ordered Zr0.5Ti0.5O2 [Pc] was studied in MACE-MPA-0 (machine-learned potential), where its cell volume per atom equals 11.4 Å3/atom.
Within EAM (force field), the (010) surface of Cu3AgCo [Imm2] (3.6 Å film) is found to have a specific surface energy of 1.61 J/m².
ordered Sn0.25Si0.75C [P-43m] was studied in PET-OMat-S+D3(BJ) (machine-learned potential), where its cell volume per atom equals 11.5 Å3/atom.
Within r2SCAN+rVV10, GST-124 (GeSb2Te4) [R3m] is found to have a cell volume per atom of 31.3 Å3/atom.
Within DFT-LDA, the (11-20) surface of ordered CdSe0.5Te0.5 [R3m] (6.7 Å film) is found to have an ionization potential of 5.52 eV.
The (010) surface of MoTi [Cmmm] (11.6 Å film) was studied in EAM (force field), where its specific surface energy equals 1.76 J/m².
Within DFT-LDA, the (100) surface of Al3AgLa [I4mm] (10.9 Å film) (remark: doubtful: it includes the strain energy of another functional's geometry) is found to have a specific surface energy of 1.38 J/m².
Within DFT (PBEsol), the (001) surface of cubic CoSe2 [Pa-3] (5.8 Å film) (remark: doubtful: it includes the strain energy of another functional's geometry) is found to have a specific surface energy of 0.69 J/m².